| Crystal | Symmetry | Theory | Remark | Result |
|---|---|---|---|---|
| Al4P3As | R3m | PBE | without LO-TO splitting | highest Γ-point phonon frequency 448 cm-1 |
| Cu6CTe | P-6m2 | LDA | - | atomic volume 13 Å3/atom |